Computed values

low quartz (SiO2), pair made of a P-for-Si substitution and a P-for-Si substitution (P_Si–P_Si), charge +1, spin 1/2, about C1 symmetry, nucleus: O with 1 P at 1.56 Å and 1 Si at 1.65 Å, 1.56 Å from the atom with the most spin
functional: HSE06 hybrid DFT
remark: this charge is never the stable one
¹⁷O A_iso: -28.6 MHz
¹⁷O anisotropic hfi parameter (A∥ − a)/2: -7.68 MHz
CQ(¹⁷O): -7.75 MHz
asymmetry parameter η: 0.28
Voronoi spin population of the atom: 0.042 electrons
s-projected spin magnetization within the atom's PAW sphere: 0.003 electrons

monoclinic HfO2 (P21/c), Ni on Hf's site, charge +2, spin 1, about C1 symmetry, nucleus: O with 3 Hf at 2.02 to 2.18 Å, 2.76 Å from the atom with the most spin
functional: r²SCAN on HSE06 geometries
remark: a lower, rearranged state exists; in a test radical the isotropic part was over 25% off the all-electron value
¹⁷O A_iso: -6.77 MHz
¹⁷O anisotropic hfi parameter (A∥ − a)/2: -5.72 MHz

alpha-Al2O3 (R-3c, #167), interstitial Cu (Cu_i), charge 0, spin 1/2, about C1 symmetry, nucleus: O with 4 Al at 1.87 to 2.00 Å, 1.89 Å from the atom with the most spin
functional: r²SCAN on HSE06 geometries
remark: this charge is never the stable one; in a test radical the isotropic part was over 25% off the all-electron value
¹⁷O A_iso: -29.0 MHz
¹⁷O anisotropic hfi parameter (A∥ − a)/2: -2.05 MHz

HfZrO4 (Pc), La on Zr's site, polar orthorhombic phase, Hf and Zr in alternate (001) planes, charge +2, spin 3/2, about C1 symmetry, nucleus: O with 2 Hf at 2.08 to 2.09 Å, 1 O at 2.29 Å and 1 La at 2.43 Å, 4.4 Å from the atom with the most spin
functional: DD-PBE0 on HSE06 geometries
remark: a lower, rearranged state exists; the ground state is unsure; the defect's images may have set the spin's place
¹⁷O A_iso: -16.5 MHz
¹⁷O anisotropic hfi parameter (A∥ − a)/2: -19.9 MHz
CQ(¹⁷O): -5.86 MHz
Voronoi spin population of the atom: 0.373 electrons

cassiterite (SnO2), pair made of an O monovacancy and an Al-for-Sn substitution (V_O–Al_Sn), charge +2, spin 1/2, about Cs symmetry, nucleus: O with 1 Al at 2.03 Å and 2 Sn at 2.24 to 2.26 Å, with the most spin
functional: DD-PBE0 on HSE06 geometries
¹⁷O A_iso: -53.5 MHz
¹⁷O anisotropic hfi parameter (A∥ − a)/2: -128 MHz
CQ(¹⁷O): -12.6 MHz
Voronoi spin population of the atom: 0.868 electrons

zircon-type HfSiO4, F-for-O substitution (F_O), charge 0, spin 1/2, about Cs symmetry, nucleus: O with 1 Si at 1.65 Å and 2 Hf at 2.15 to 2.18 Å, 2.65 Å from the atom with the most spin
functional: HSE06 hybrid DFT
remark: this charge is never the stable one
¹⁷O A_iso: -68.3 MHz
¹⁷O anisotropic hfi parameter (A∥ − a)/2: -10.6 MHz
Voronoi spin population of the atom: 0.079 electrons
s-projected spin magnetization within the atom's PAW sphere: 0.008 electrons
p-orbital spin population in the atom's PAW sphere: 0.047 electrons

monoclinic ZrO2 (P21/c), Fe on Zr's site, charge +1, spin 5/2, about C1 symmetry, nucleus: O with 1 Fe at 1.96 Å and 3 Zr at 2.19 to 2.56 Å, 1.96 Å from the atom with the most spin
functional: PBEsol on HSE06 geometries
remark: not a gapped ground state in this method
¹⁷O A_iso: -3.43 MHz
¹⁷O anisotropic hfi parameter (A∥ − a)/2: 1.52 MHz
CQ(¹⁷O): -3.28 MHz
Voronoi spin population of the atom: 0.087 electrons

ZnO, P-for-O substitution (P_O), charge 0, spin 1/2, about C1 symmetry, nucleus: O with 4 Zn at 1.96 to 1.98 Å, 3.29 Å from the atom with the most spin
functional: r²SCAN on HSE06 geometries
remark: in a test radical the isotropic part was over 25% off the all-electron value
¹⁷O A_iso: -9.97 MHz
¹⁷O anisotropic hfi parameter (A∥ − a)/2: -4.93 MHz

sinoite (Si2N2O), oxygen divacancy (V_O–V_O), charge +1, spin 1/2, about Cs symmetry, nucleus: O with 2 Si at 1.63 to 1.64 Å, 3.68 Å from the atom with the most spin, mean of 2 alike
functional: PBEsol on HSE06 geometries
remark: this charge is never the stable one
¹⁷O A_iso: -3.50 MHz
¹⁷O anisotropic hfi parameter (A∥ − a)/2: -0.55 MHz
CQ(¹⁷O): -5.42 MHz
Voronoi spin population of the atom: 0.004 electrons

bixbyite In2O3, pair made of the O self-interstitial and a Ti-for-In substitution (O_i–Ti_In), charge 0, spin 1/2, on the In site with 6 O at a mean 2.19 Å, about C1 symmetry, nucleus: O with 1 Ti at 1.85 Å, 1 O at 2.04 Å and 1 In at 2.15 Å, part of the defect and with the most spin
functional: HSE06 hybrid DFT
remark: this charge is never the stable one
¹⁷O A_iso: -50.0 MHz
¹⁷O anisotropic hfi parameter (A∥ − a)/2: -86.1 MHz
CQ(¹⁷O): -7.46 MHz
asymmetry parameter η: 0.80
Voronoi spin population of the atom: 0.539 electrons
s-projected spin magnetization within the atom's PAW sphere: 0.010 electrons

monoclinic ZnGaInO4 (P2/m, #10), pair made of an In monovacancy and a N-for-O substitution (V_In–N_O), Ga and Zn ordered in rows, charge 0, spin 1, on the In site with 6 O at a mean 2.19 Å and the O site with 1 Ga and 3 In at a mean 2.15 Å, about C1 symmetry, nucleus: O with 2 Ga at 1.87 to 2.19 Å and 2 Zn at 1.95 to 1.97 Å, 3.06 Å from the atom with the most spin
functional: HSE06 hybrid DFT
¹⁷O A_iso: -5.75 MHz
¹⁷O anisotropic hfi parameter (A∥ − a)/2: -1.74 MHz
Voronoi spin population of the atom: 0.020 electrons
s-projected spin magnetization within the atom's PAW sphere: 0.001 electrons
p-orbital spin population in the atom's PAW sphere: 0.016 electrons